Calculated properties

trigonal Mg₂Cd₂S₃Se in P3m1, trigonal by DFT-PBEsol -> electron band mass 0.17 m_e
Y2ScInN4 in Pmmm by DFT-r2SCAN -> electron band mass 0.26 m_e